- SeTeW, ultrathin sheet, biaxial strain ε$_{∥}$ = +2%: Stillinger-Weber (force field) lowest optical phonon at the zone centre (negative if imaginary) 130.2 cm⁻¹
- CuO$_{2}$P (P4mm): r2SCAN density of states within about 0.2 eV of the Fermi level 0.252 states/eV per atom, mean Fermi velocity 6.403 10⁵ m/s
- Co$_{2}$Cu$_{4}$NiPt (P4mm): PBE density of states within about 0.2 eV of the Fermi level 0.747 states/eV per atom, spin polarisation near the Fermi level -53.48 %, largest spin moment on one atom 1.726 μB
- tin(II) oxide (SnO) (Cmc2$_{1}$), under 6 GPa: GLLB-SC hole mass (harmonic mean over directions) 0.919 m_e
- CaFeGa9 (P63/mmc): PBE largest spin moment on one atom 0.000 μB
- gallium monoselenide (GaSe), ultrathin sheet: HSE06@PBE electron affinity 3.4 eV
- NaLiBa6N2 (P-6m2): MACE-MPA-0 (machine-learned potential) (remark: without LO-TO splitting) top optical phonon 295 cm⁻¹
- vanadium monoboride (VB) (Fm$\bar{3}$m): LDA lattice constant a 4.211 Å, density 5.494 g/cm³, mean distance to the nearest neighbour 2.105 Å, shortest distance from B to its first shell of neighbours 2.105 Å, longest distance from B to its first shell of neighbours 2.105 Å [experiment: VB (orthorhombic, Cmcm): density = 5.6 g/cm³ (theoretical density)]
- Ba3HfZr2O9 (Cmmm): r2SCAN (remark: doubtful: it includes the strain energy of another functional's geometry) energy of formation -3.7 eV per atom
- As$_{2}$GaIn (R$\bar{3}$m), at the lattice parameters of InGaP$_{2}$: PW91+SOC density of states within about 0.2 eV of the Fermi level 0.489 states/eV per atom, mean Fermi velocity 7.986 10⁵ m/s
- CsCl-type rubidium chloride, ε$_{biax}$ = +3% in the (111) plane: HSE06 calculated smallest direct gap 6.023 eV [experiment: unstrained RbCl (NaCl structure, Fm-3m): band gap = 8.5 eV]
- GePt$_{4}$V (P$\bar{6}$m2), ε$_{biax}$ = -1.2% in the (0001) plane: PBEsol volume 15 Å³ per atom